HSE06+D3 predicts that PoBiBr (space group #156) (+2% uniaxial strain along [11-20]) has an onset of strong absorption (10 per μm) of 2.164 eV, a reflectance at 589 nm of 35.91 %, a refractive index at 589 nm of 3.944, an extinction coefficient at 589 nm of 0.415, a refractive index at 193 nm of 0.624 and an extinction coefficient at 193 nm of 1.640.

r2SCAN gives KSrAs (space group #129) (on the lattice of KSrSb) an onset of strong absorption (10 per μm) of 2.071 eV, a reflectance at 589 nm of 27.41 %, a refractive index at 589 nm of 3.102, an extinction coefficient at 589 nm of 0.517, a refractive index at 193 nm of 0.941 and an extinction coefficient at 193 nm of 0.822.

r2SCAN predicts that ScFeO3 (space group #167) has an onset of strong absorption (10 per μm) of 2.478 eV, a reflectance at 589 nm of 22.67 %, a refractive index at 589 nm of 2.815, an extinction coefficient at 589 nm of 0.081, a refractive index at 193 nm of 1.819 and an extinction coefficient at 193 nm of 1.335.

HSE06 predicts that GaAlO3 (space group #62) (on the lattice of ScAlO3) has an onset of strong absorption (10 per μm) of 4.924 eV, a reflectance at 589 nm of 10.03 %, a refractive index at 589 nm of 1.927, an extinction coefficient at 589 nm of 0.000, a refractive index at 193 nm of 2.112 and an extinction coefficient at 193 nm of 0.365.

evGW0@r2SCAN gives ZrGeO4 (space group C2/m) an onset of strong absorption (10 per μm) of 7.111 eV, a reflectance at 589 nm of 8.694 %, a refractive index at 589 nm of 1.836, an extinction coefficient at 589 nm of 0.000, a refractive index at 193 nm of 2.194 and an extinction coefficient at 193 nm of 0.000.

HSE12s predicts that LiAgAl2Sn2Se8 (space group #44) has an onset of strong absorption (10 per μm) of 2.805 eV, a reflectance at 589 nm of 24.20 %, a refractive index at 589 nm of 2.881, an extinction coefficient at 589 nm of 0.376, a refractive index at 193 nm of 2.292 and an extinction coefficient at 193 nm of 2.392.

r2SCAN predicts that K2SnH5F (space group #107) has an onset of strong absorption (10 per μm) of 4.991 eV, a reflectance at 589 nm of 7.554 %, a refractive index at 589 nm of 1.758, an extinction coefficient at 589 nm of 0.000, a refractive index at 193 nm of 2.136 and an extinction coefficient at 193 nm of 0.902.

r2SCAN predicts that InBiSi2O7 (space group C2) has an onset of strong absorption (10 per μm) of 4.693 eV, a reflectance at 589 nm of 10.39 %, a refractive index at 589 nm of 1.952, an extinction coefficient at 589 nm of 0.000, a refractive index at 193 nm of 2.146 and an extinction coefficient at 193 nm of 0.821.